Dy$_{2}$SiTe (P6$_{3}$/mmc, no. 194); r2SCAN meta-GGA; N$_{d}$(E$_{F}$) of Dy: 0.15 per eV per Dy atom